DFT results

formula & symmetry & system & functional & remark & result \\
\hline
scission of SiH3Cl* into SiH2Cl* and H* on the (011) face of IrSi terminated by Si (axes b < a < c) & - & - & r2SCAN+rVV10//rev-vdW-DF2 & the same calculation in rev-vdW-DF2 missed its lab check; the top lies below the separated reactants or products & reaction barrier measured from the adsorbed reactant -0.03 eV; E_TS − E(gas-phase reactant) -0.49 eV \\
Mo3Si & Pm-3n & jump of one host Mo atom into a neighboring Mo vacancy, jump vector (0.5, 0.25, -0.25) in fractional coordinates, jump length 2.99 Å & LAK + a wind-force scattering model & the same calculation in r2SCAN missed its lab check; its sign is often wrong in transition metals & electron-wind parameter K = ρZ_wind for I ∥ jump vector, counted negative when the wind drives the atom along the electron flow -66 μΩ cm \\
GaAs & F-43m & N on As's site at the coherent twin boundary on (111), twinned by rotation, not reflection, net charge 0 & r2SCAN (VASP) & - & Bader charge of N at the site nearest the fault plane -1.4 e; minimum N–Ga separation for the site nearest the fault plane 2.073 angstrom; distance of the N atom from its nominal position when occupying the site nearest the fault plane 0.00 angstrom; Bader charge of N far from the fault -1.4 e; minimum N–Ga distance far from the fault plane 2.075 angstrom; N off-site displacement (far from the fault plane) 0.00 angstrom \\
the reaction CH3C(C)C(CH)CH3* → CH3C(C)C(C)CH3* + H* on Ru(0001) & - & - & harmonic transition-state theory on r2SCAN+rVV10//rev-vdW-DF2 & the same calculation in rev-vdW-DF2 missed its lab check on barriers & log10 of the forward rate coefficient in s⁻¹ at 200 °C 10.9; log10 of the forward rate coefficient in s⁻¹ at 300 °C 11.3; log10 of the forward rate coefficient in s⁻¹ at 400 °C 11.6; log10 of the backward rate constant in site⁻¹ s⁻¹ at 300 °C and unit coverages 8.0 \\
bare NiSi(010), in the setting Pnma, whose b is the shortest axis & - & F atom (bonded to Si of the surface) of reacted CF2 (split into CF (on Ni and Si) and F (on Si)), coverage 0.89 per nm² & r2SCAN ΔSCF on r2SCAN+rVV10 geometries & its lab check passed, but had no case like this; the thin slab distorts; the surface is metastable, as it has a lower form; other products may be lower & binding energy E_b of the fluorine 1s level with respect to the Fermi energy after calibration to one experimental line 684.96 eV \\
lone sodium adatom on suspended monolayer 1H-MoSe2 with a molybdenum monovacancy & - & - & rev-vdW-DF2 on r2SCAN+rVV10 geometries & the same calculation in r2SCAN+rVV10 missed its lab check & E_sheet + E_free atom − E_sheet+atom at the most stable site 2.40 eV; transition-state energy relative to the isolated atom, for passage through the sheet -1.41 eV; energy at the most stable site relative to an adatom on the pristine sheet -1.53 eV; energy at the top of the pass-through path measured from the adatom state on the pristine monolayer -0.54 eV \\
the gas-phase dissociative electron attachment e⁻ + RuCp(allyl) → RuCp⁻ + allyl & - & - & r2SCAN-D4//ωB97X-D3(BJ) & not checked against measurements; a ground state's spin is unsure & thermodynamic threshold energy at 0 K 3.16 eV \\
Mo(110) (clean surface) & - & surface Mo atom (bonded to 10 Mo, and to N of the adsorbate; 0.1 Å above the adsorbate-free surface's top heavy atom) beside intact adsorbed pyridine, surface concentration Γ = 0.89 nm⁻² & RPBE ΔSCF on r2SCAN+rVV10 geometries & its lab check passed, but had no case like this & binding energy E_b of the molybdenum 3d5/2 level with respect to the Fermi energy after calibration to one experimental line 227.94 eV; molybdenum 3d5/2 core-electron binding energy shift (ΔCEBE) from the same level in the substrate 0.04 eV \\
gaseous SbCl & - & name: antimony monochloride & CCSD(T)//ωB97X-D3(BJ) & not checked against measurements & vertical ionization potential 8.42 eV; adiabatic ionization potential 8.38 eV; vertical electron affinity 1.36 eV; electron affinity (adiabatic) 1.51 eV; vertical photodetachment energy of the anion 1.57 eV \\
polar orthorhombic (Pca21) ZrO2 with Y on 6.25% of the cation sites and compensating vacancies on 1.56% of the O sites & - & clamped to the polar phase's (111) plane at 0% biaxial strain, in its own lowest orientation, one quasi-random Zr30Y2O63 cell & HSE06 on r2SCAN+rVV10 geometries & not checked against measurements & computed band gap (counting any defect levels) 4.8 eV \\
gaseous Sn(allyl)Cl3 & - & name: (allyl)trichlorotin & ωB97M-V//ωB97X-D3(BJ) & - & C 2p character of the excess-electron orbital in the fragmented anion 99 %; excess-electron orbital RMS radius, dissociated anion 1.7 angstrom \\
Cl-transfer step from adsorbed ZnCl2 to the Ni(111) surface, ZnCl2* → ZnCl* + Cl* & - & - & harmonic transition-state theory on rev-vdW-DF2 & this method missed its lab check on barriers & log10 of the forward rate coefficient in s⁻¹ at 200 °C 11.8; log10 of the forward rate coefficient in s⁻¹ at 300 °C 11.9; log10 of the forward rate coefficient in s⁻¹ at 400 °C 12.0; log10 of the backward rate constant in site⁻¹ s⁻¹ at 300 °C and unit coverages 7.8; reactive sticking coefficient at 300 °C (log10) 0.0 \\
InMe3 adsorbed on amorphous SiO2 with 4.1 F per nm² & - & intact molecule, surface coverage 0.69 nm^-2 & RPBE-D3//r2SCAN+rVV10 & not checked against measurements; one small patch, and a learned potential made the glass; the surface is metastable, as it has a lower form & adsorption energy (negative if bound) -0.48 eV \\
amorphous phase of InGaZnO4 (270 K/ps quench) & - & Zn atom (bonded to 5 O; to 4 O without the defect; 3.71 Å from the defect) at interstitial H (charge -1; as a hydroxyl; nearest metals Ga at 2.5 Å, In at 2.7 Å, Zn at 3.0 Å, In at 3.4 Å and In at 3.5 Å) & HSE06 on r2SCAN geometries & such values missed their lab check; a learned potential made the glass; it may ionize in a larger cell; metals trap two of the electrons, and in HSE06 such forms are almost never as stable as charge +1 & zinc-67 quadrupolar coupling C_Q 23.4 MHz \\
the gas-phase dissociative ionization e⁻ + AlMe3(NHMe2) → AlMe3 + HNMe2⁺ + 2 e⁻ & - & - & PBE0-D3(BJ)//ωB97X-D3(BJ) & not checked against measurements & thermodynamic threshold energy at 0 K 9.20 eV \\
one Co atom on free-standing pristine monolayer h-BN, at 2% biaxial tension & - & where it lands, in a periodic sheet of 72 atoms & r2SCAN+rVV10 & - & HOMO energy relative to the vacuum level on the atom's side -3.96 eV; E_LUMO vs. vacuum level on the side with the atom -2.12 eV \\
process BrCl(g) + e⁻ → Br(g) + Cl⁺(g) + 2e⁻ & - & - & r2SCAN-D4//ωB97X-D3(BJ) & not checked against measurements & thermodynamic threshold energy at 0 K 15.27 eV \\
monoclinic (P21/c) ZrO2 with La on 6.25% of the cation sites and compensating vacancies on 1.56% of the O sites, with the dopants filling adjacent cation planes in turn, normal to the polar phase's c axis & - & stress-free, Zr30La2O63 cell & HSE06 & not checked against measurements & computed band gap (counting any defect levels) 5.1 eV \\
gas-phase ion-pair formation e⁻ + GaH2(OtBu) → GaH2⁻ + OtBu⁺ (rearranged) + e⁻ & - & - & B2GP-PLYP-D3(BJ)//ωB97X-D3(BJ) & not checked against measurements & thermodynamic threshold energy at 0 K 8.93 eV \\
formation of Ta(NH)F3* and HF* from Ta(NH)F4* and H* on the nitrogen-terminated (10-11) facet of ε-TaN & - & - & harmonic transition-state theory on rev-vdW-DF2 & this method missed its lab check on barriers; only an estimate, as no saddle converged; a reactant or product has no intact minimum & log10(k_f/s⁻¹) at 200 °C, per site at unit coverages -13.2; log10(k_f/s⁻¹) at 300 °C, per site at unit coverages -8.4; log10(k_f/s⁻¹) at 400 °C, per site at unit coverages -5.1 \\
As_2O≡Ga• centre near the interface of Al2O3 on Ga-terminated GaAs(001) & - & 0.5 Å into the GaAs from interface 2, the lower cation-terminated (001) face of GaAs against Al2O3, total charge 0, reaction: Ga• + NH3 → Ga-NH2 + H & r2SCAN+rVV10 & one path at one site in one model; the released atom ends up bonded, not free; not checked against measurements & relative energy of the transition state (zero: separated neutral dangling bond and NH3 gas molecule) 0.74 eV; E_FS − E(DB⁰) − E(NH3, gas) 0.35 eV \\
parallel-plate capacitor of wurtzite-type Al0.67Sc0.33N(0001) with both Nb(110) plates grounded & - & t = 8 cation layers, ordered zigzag chains of minority cations, bcc Nb strained to film, monodomain, abrupt interfaces & LDA on r2SCAN+rVV10 geometries & not checked against measurements; the electrode is strained by up to 5.1% & out-of-plane electric field in the film (negative when opposite to the polarization) 0.4 MV/cm \\
*SiBr2I2 → *SiBr2I + *I on NbSi2(10-12) (Si-terminated) & - & - & RPBE//rev-vdW-DF2 & - & E_TS − E(gas-phase reactant) 0.36 eV \\
Si–N bond cleavage by aqueous H2PO4⁻ in the silicon nitride cluster model Si(NH2)3-NH2 & - & 3 extra explicit H2O, [etchant] = 1 M, associative alternative to the lowest pathway found & r2SCAN-D4/SMD//B3LYP-D4 & this method missed its lab check; ωB97M-V's Si-N barriers are far below those from measured etch rates & Gibbs free energy of activation ΔG‡ at 25 °C for the greatest climb from the reactants or any previously reached minimum 35.2 kJ mol⁻¹ \\
hydrogen-passivated Si0.5Ge0.5(100)-2×1 surface (one H on each dimer atom) & - & O atom (in O3Ru; bonded to Ru, and to Si of the surface) of reacted RuO4 (split into O3Ru (on Ge and Si) and O (on Si)), surface concentration Γ = 0.82 nm⁻² & PBEsol ΔSCF on r2SCAN+rVV10 geometries & its lab check passed, but had no case like this; one random arrangement of the alloy; other products may be lower & BE(O 1s) relative to E_vac of the surface prior to adsorption (single-line experimental calibration) 535.26 eV \\
bare Ge(100) slab with p(2×2) dimer buckling & - & B atom (in B2H6; bonded to 3 H, and to Ge of the surface) of reacted B2H6 (rearranged), surface concentration Γ = 0.78 nm⁻² & PBEsol ΔSCF on r2SCAN+rVV10 geometries & not checked against measurements; other products may be lower & B 1s binding energy minus that of B bonded to 4 H and B in gaseous B2H6 -3.65 eV \\
amorphous multicomponent oxide with In, Ga and Zn cations in a mole ratio of 1:3:2 & - & In atom (bonded to 5 O; 3.89 Å from the defect) at an O vacancy holding two H (charge 0; as two H on metals; the missing O was bonded to 2 In, 1 Ga and 1 Zn; nearest metals In at 1.6 Å, Ga at 1.8 Å, Zn at 2.7 Å, In at 3.3 Å and Ga at 3.8 Å) & HSE06 on r2SCAN geometries & such values missed their lab check, which had only other elements; a learned potential made the glass; the structure isn't a minimum in HSE06; includes a lasting rearrangement of the glass & ¹¹⁵In quadrupolar coupling constant C_Q 284 MHz \\
bare W(110) slab & - & reaction [C2H6N]* + Hf(NEtMe)4 → NEtMe* + [C2H6N]Hf(NEtMe)3 (Hf(NEtMe)4 = tetrakis(ethylmethylamido)hafnium) at a full inhibitor layer of bis(dimethylamino)dimethylsilane (bound by SiMe2(NMe2)2 → SiC4H12N* + C2H6N*; 1.3 per nm²), 1.48 nm² of surface per supercell & rev-vdW-DF2//r2SCAN+rVV10 & not checked against measurements; from a constrained structure, not a true saddle & apparent activation energy relative to the separated reactants 2.72 eV; activation energy from the adsorbed state 3.45 eV \\
zinc-blende InP & F-43m & C on P's site, charge -1, no free-carrier scattering, 1e20 defects/cm³ & PBEsol (partly with r2SCAN force constants) + T-matrix and Boltzmann transport & the same calculation in r2SCAN missed its lab check on dopants that give free carriers; the defect's scattering is probably a little low & relative reduction in κ_ph (300 K) 35 %; defect-induced thermal resistivity at 300 K 10 m K/kW \\
a-In-Zn-O (cation ratio In:Zn = 1:3) & - & O atom (bonded to 2 In and 1 Zn at 1.95 to 2.13 Å), quenched, defect-free, sample ID 3 & LAK on r2SCAN geometries & such values missed their lab check; a learned potential made the glass & ¹⁷O quadrupolar coupling constant C_Q -3.10 MHz \\
Si(100)-(2×1):H,NH2 (one of each per dimer, NH2 at the same end of every dimer in a row) & - & band of the symmetric N-H stretch of NH2 bonded to Si (2 modes per cell) at the reacting site after the step N-H* + HfCl4 → N-HfCl3* + HCl, computational cell 1.2 nm² in area & r2SCAN+rVV10 & the product may have lower forms & mean bond length ⟨r⟩ of the stretching bonds 1.013 angstrom; Cartesian force constant of the bonded pair projected onto the bond axis 41.6 eV/Å² \\
a 5-layer stack of WSe2 in AbA CaC AbA CaC AcA stacking & - & sites lettered from the bottom, anions in capitals & optB86b-vdW & not checked against measurements & lattice constant a (taken from the isolated layer and kept fixed) 3.297 angstrom; interlayer binding energy per van der Waals gap 24.98 meV/Å^2; ΔV (top vacuum − bottom vacuum) 50.7 mV; out-of-plane dipole moment per unit area P_2D (positive upward) 0.449 pC/m \\